Simulation summary

wurtzite AlN [P63mc], O on N's site next to Si on Al's site, charge +1, spin 1/2, about Cs symmetry, nucleus: Al with 4 N at 1.87 to 1.90 Å, 6.38 Å from the atom with the most spin, mean of 2 alike by DD-PBE0 on HSE06 geometries (remark: this charge is never the stable one; rough, as it's sensitive to the k-mesh; the isotropic part lacks core polarization) → isotropic component of the aluminum-27 hyperfine interaction 5.79 MHz, b(²⁷Al) = (A∥ − A_iso)/2 -0.13 MHz